- TaSbBr [P3m1]: optB88-vdW mean magnitude of the group velocity on the Fermi surface 4.892 10⁵ m/s